Computed values

amorphous indium gallium zinc oxide with an atomic ratio of In:Ga:Zn = 5:1:6, In atom (with a share of the trapped electrons; neighbours O at 2.14, 2.21 and 2.25 Å; nearest metal Zn at 2.72 Å; 1.44 Å from the defect) at an O vacancy with one H 2.1 Å away (charge -1; as H on metal; the missing O was bonded to 2 In and 2 Zn; the metals nearest to the vacant site are In at 1.4 Å, Zn at 2.2 Å, Zn at 2.6 Å, Zn at 2.7 Å and In at 2.7 Å) | LAK ΔSCF on r2SCAN geometries (remark: not checked against measurements; a learned potential made the glass; the structure isn't a minimum in HSE06; it may ionize in a larger cell; metals trap two of the electrons, and in HSE06 such forms are almost never as stable as charge +1; without the cell's charged background, about 0.2 eV higher per unit of positive charge) | In 3d BE shift vs. mean In BE of the defect-free film: -0.47 eV
phosphorus-doped oxide (PSG) with 1 P per 8 Si (Si32P4O74 cell), reaction P=O + H2 → P(H)-OH of one molecule with one P=O bond, for one 1.45 Å P=O bond chosen for a low-energy transition state, attacked P bonded to 4 O, double-bonded O to 1 P | r2SCAN on r2SCAN+rVV10 geometries (remark: not checked against measurements; the glass is a bond-switching model) | reactant complex energy with respect to the isolated molecule and the empty glass: 0.25 eV
β-Si3N4(0001) surface terminated with 6.0 NH2 and 6.0 NH per nm², band of the antisymmetric N-H stretch of weakly hydrogen-bonded NH2 bonded to Si (one mode per cell) at the reacting site after the step N-H* + Si(nPr)(OMe)3 → N-Si(nPr)(OMe)2* + MeOH, cell area 1.5 nm² | PBEsol (remark: not checked against measurements; the product may have lower forms; rough, from few k-points) | infrared intensity per cell, sum of the two in-plane polarizations: 110 km/mol
amorphous indium gallium zinc oxide with an atomic ratio of In:Ga:Zn = 3:1:1, O atom (bonded to 3 In and 1 Ga; 3.99 Å from the defect) at interstitial H (charge -1; as H on metal; nearest metals In at 1.7 Å, Ga at 2.4 Å, Ga at 2.9 Å, In at 2.9 Å and In at 3.2 Å) | LAK on r2SCAN geometries (remark: such values missed their lab check; a learned potential made the glass; usually not the lowest form at this charge) | C_Q(¹⁷O): 2.36 MHz
zinc on the hafnium site near the interface of a-HfO2 on a-In3GaZn2O8, at a depth of 1.7 Å in amorphous HfO2 from interface 2, 6-fold coordinated by O | HSE06 (remark: one site in one model; a metastable level; involves a charge at which the stack's own anions bond to each other; this method missed its lab check; includes rebonding) | vertical charge transition level above the VBM of amorphous In3GaZn2O8 (charge +1 → 0): 2.36 eV | lattice relaxation energy following the vertical +1 → 0 transition: 1.50 eV | vertical charge transition level above the VBM of amorphous In3GaZn2O8 (charge 0 → +1): 0.22 eV | lattice relaxation energy following the vertical 0 → +1 transition: 0.63 eV | ΔQ (+1/0): 8.7 amu^½ Å
aqueous reaction H2O + C2H8O2Si2 (SMILES O[Si]1(O)C[SiH2]C1) → Si(OH)3(CH2SiH2CH3), undissociated species, c = 1 mol/L, pure H2O as implicit solvent only | ωB97M-V/C-PCM//B3LYP-D4 (remark: checked against only a few measurements) | Gibbs free energy change for the reaction at 25 °C: -151.0 kJ mol⁻¹
α-cristobalite SiO2(101) surface with 4.9 single silanol groups per nm², band of the Hf-Cl stretch of Cl bonded to Hf (one mode per cell) at the reacting site after the step Zn-O-H* + HfCl4 → Zn-O-HfCl3* + HCl (earlier: ZnMe2 binds at O-H and loses Me as CH4, then H2O replaces the grafted group's Me with OH, releasing CH4), cell area 1.6 nm² | PBEsol (remark: such values missed their lab check in r2SCAN+rVV10; the product may have lower forms; less sure, as it couples to atoms that were held) | harmonic vibrational frequency: 345 cm⁻¹
amorphous indium gallium zinc oxide with an atomic ratio of In:Ga:Zn = 1:1:2, O atom (bonded to 3 In and 1 Zn; 3.07 Å from the defect) at interstitial H (charge -1; as H on metal; nearest metals Zn at 1.7 Å, Ga at 1.7 Å, Zn at 2.6 Å, Ga at 3.2 Å and In at 3.3 Å) | r2SCAN (remark: such values missed their lab check; a learned potential made the glass; usually not the lowest form at this charge; includes a lasting rearrangement of the glass) | C_Q(¹⁷O): -2.11 MHz | electric field gradient asymmetry parameter: 0.55
product complex of the gas-phase abstraction Ru(Me-amd)2(CO)2 + OH → Ru(CH3NC(CH3)NCH2)(Me-amd)(CO)2 + H2O, doublet; Me-amd: N,N'-dimethylacetamidinate | ωB97X-D3(BJ) | scissile C–H bond distance: 2.92 angstrom | Mayer bond order of the C–H bond broken in the reaction: 0.00 | r(O–H) for the bond made in the reaction: 0.97 angstrom | O-H MBO (bond formed on reaction): 0.99
superlattice of alternating (001) layers of perovskite SrTiO3 and SrHfO3, alternating 3 and 1 cation layers, stress-free, SG Pc (No. 7), pseudocubic a ≤ b | PBEsol (remark: not checked against measurements; functionals disagree on how polar it is; its symmetry isn't settled; omits the quantum motion that keeps real SrTiO3 non-polar) | average a-axis polar displacement of titanium atoms: 0.090 angstrom | average polar displacement of Ti along b: 0.090 angstrom | average polar shift of Ti in the c direction: 0.007 angstrom
Si-H cleavage by HF(aq) in SiH(OH)2-H, 3 added explicit waters, c(etchant) = 1 mol/L, associative path instead of the lowest path located | PBE0-D3(BJ)/SMD//B3LYP-D4 (remark: this method missed its lab check; a structure keeps a stray imaginary mode) | Gibbs free energy barrier at 25 °C (largest rise from the reactants or any preceding minimum): 66.7 kJ mol⁻¹
Zr(C2H5)CpCl2 adsorbed on Al-terminated D023-ZrAl3(110) | rev-vdW-DF2 (remark: this method missed its lab check; a bond is so stretched that an adsorbate may be little more than its pieces) | formation energy relative to Zr(s), CH4(g), HCl(g) and H2(g): 1.55 eV
polar orthorhombic (Pca21) Hf0.5Zr0.5O2 with Lu on 6.25% of the cation sites and compensating vacancies on 1.56% of the O sites, (001)-oriented film at +2% epitaxial strain, biaxial, one Hf15Zr15Lu2O63 special quasirandom structure, uniform switching through the Pbcm phase, oxygen ions passing through the cation planes | HSE06 on r2SCAN+rVV10 geometries (remark: not checked against measurements) | transition-state energy for polarization switching, relative to the initial polar state: 191.7 meV per formula unit
zinc blende AlN with Mg on 16.7% of the cation sites and Ge on 16.7% of the cation sites, stress-free, one quasi-random Al32Mg8Ge8N48 cell | r2SCAN+rVV10 (remark: not checked against measurements) | cell parameter a: 4.424 angstrom
a single Mn adatom on Mo(110) under 1.5% of biaxial tension | r2SCAN+rVV10 (remark: this method missed its lab check on metal adatoms) | adatom binding energy relative to the free atom (negative = bound): -3.315 eV
amorphous SiOCN with 11% H (modelled as Si40O40N18C10H14), reaction Si-C + HBr → Si-Br + H-C of one molecule with one Si-C bond, at one 1.84 Å bond picked as typical, with the attacked Si bonded to 1 O and 3 C, and the leaving C to 2 H and 2 Si at angles of 105°, 109° and 114° to the bond | r2SCAN on r2SCAN+rVV10 geometries (remark: barely checked against measurements; the glass is a bond-switching model; probably about 0.2 eV too low, to judge by coupled cluster on molecules; the highest of 2 saddles; a higher saddle may lie on the way) | saddle-point energy (isolated molecule + pristine glass taken as zero): 2.79 eV | activation energy E_a from the lowest-energy pre-reaction state at the bond: 3.07 eV
6-cation-layer rutile (P42/mnm) SnO2(110) slab in vacuum, 2×1 cell, bare, 1 Ge_Sn per 43 Å² cell, dopants in the outermost cation layer | r2SCAN+rVV10 (remark: not checked against measurements; the k-mesh can miss a band edge) | ionisation energy at the face closer to the dopants: 7.76 eV | ionization energy at the surface far from the dopants: 7.54 eV | dopant-side electron affinity: 6.75 eV | EA (far face): 6.53 eV | computed band gap E_g (counting any surface states): 1.01 eV
*SiCl3CH2CHCH2 decomposition to *CH2CHCH2 + *SiCl3 over the Ni/Si-terminated (010) facet of NiSi (lattice constants b < a < c) | harmonic transition-state theory on r2SCAN+rVV10//rev-vdW-DF2 (remark: the same calculation in rev-vdW-DF2 missed its lab check on barriers; DFT didn't follow the whole path) | log10 of the forward rate constant in s⁻¹ at 200 °C: 2.3 | log10 of the forward rate constant in s⁻¹ at 300 °C: 4.0 | log10 of the forward rate constant in s⁻¹ at 400 °C: 5.2 | log10 of the site-normalized backward rate constant in s⁻¹ at unit coverages, 300 °C: 0.5 | log10 of the fraction of gas-phase collisions with the surface that lead to reaction at 300 °C: 0.0
Si on C's site near the interface of nitrided SiO2 on the polar faces of 4H-SiC, 3.1 Å into the 4H-SiC from interface 2, the C face, (000-1), of 4H-SiC against nitrided SiO2, at a site bonded to 4 Si | TASK (remark: one site in one model; a metastable level in HSE06; the same calculation in HSE06 missed its lab check) | trap energy E_T − E_V for the 0/-1 transition, with E_V of 4H-SiC: 1.88 eV | trap energy E_T − E_V for the -1/-2 transition, with E_V of 4H-SiC: 2.16 eV
third intermediate (INT3) in the aqueous cleavage of the Si-N bond of Si(NHSiH3)2(OH)-NHSiH3, a silicon nitride cluster model, by the HF2⁻ anion, 3 further explicit waters, etchant at 1 mol/L, associative path; at this point: adduct | B3LYP-D4/C-PCM | silicon–nitrogen separation along the bond to the leaving group: 1.998 angstrom | length of the new Si-F bond: 1.736 angstrom | angle between the newly formed bond and the leaving-group bond: 176 °
bulk GaP (F-43m) in which 1.56% of the phosphorus sites are occupied by oxygen (impurity density 3.9×10²⁰ cm⁻³), periodic charge-neutral doping, pristine r2SCAN lattice constants, SOC not included | TASK on r2SCAN geometries (remark: not checked against measurements) | magnetic moment per dopant atom: 0.90 μ_B | local magnetic moment of O: -0.01 μ_B | local magnetic moment on the neighbors of O: 0.28 μ_B
the reaction Mo(cyclo[CCHCHCHCHCH])(C6H6)* → Mo(C6H6)* + cyclo[CCHCHCHCHCH]* on Mo/Si-terminated tetragonal MoSi2(110) | harmonic transition-state theory on RPBE//rev-vdW-DF2 | log10 of the forward rate constant in s⁻¹ at 200 °C: 5.6 | log10 of the forward rate constant in s⁻¹ at 300 °C: 6.9 | log10 of the forward rate constant in s⁻¹ at 400 °C: 7.8 | log10 of the site-normalized backward rate constant in s⁻¹ at unit coverages, 300 °C: 8.6
polar orthorhombic (Pca21) HfO2 with Ca on 3.12% of the cation sites and W on 3.12% of the cation sites, stress-free, one quasi-random Hf30CaWO64 cell, lowest unconstrained path found for polarization reversal in 32 formula units | PBEsol (remark: not checked against measurements; its saddle is one of uniform reversal) | transition-state energy for polarization switching, relative to the initial polar state: 52.4 meV per formula unit
amorphous In-Ga-O with In:Ga = 3:1, In atom (neighbours O at 2.09, 2.16, 2.18, 2.21 and 2.29 Å; H at 1.92 Å; nearest metal In at 3.15 Å; 1.92 Å from the defect) at an O vacancy holding two H (charge +2; as one H on metal and a hydroxyl; the missing O was bonded to 3 In and 1 Ga; nearest metals In at 2.1 Å, Ga at 2.2 Å, In at 2.2 Å, In at 2.5 Å and In at 3.4 Å) | LAK on r2SCAN geometries (remark: such values missed their lab check, which had only other elements; a learned potential made the glass) | indium-115 quadrupolar coupling C_Q: 131 MHz | electric field gradient asymmetry parameter: 0.54